Computed values

* La5PbSiO12 in C2: r²SCAN (remark: doubtful: the cell and its end members may not have kept one structure) enthalpy of mixing ΔH_mix from the C2/m end members La5Pb2O12 and La5Si2O12 -13.63 meV/atom